Compound, Symmetry, Method, Remark, Energy of formation [eV/atom]
Cd6SSe2Te3, C2, LAK, doubtful: it includes the strain energy of another functional's geometry, -0.52